Computed values

Calculations on the O-vacancy pair (O_i–Vac_Ti) in pentatitanium trisilicide in #193 (Ti(4d) vacancy) with PBEsol (remark: not checked against measurements; a lower pair with a displaced host atom isn't counted; only metastable, as the same atoms are lower as a pair) yield an E_f − E_f,min for O sites, Ti-rich limit bounded by zero native defect formation energy of 6.52 eV, an E_f − E_f,min for O sites, Si-rich limit bounded by zero native defect formation energy of 5.10 eV and a formation energy above that of the most favorable O site, for chemical potentials at the middle of their allowed range of 5.81 eV.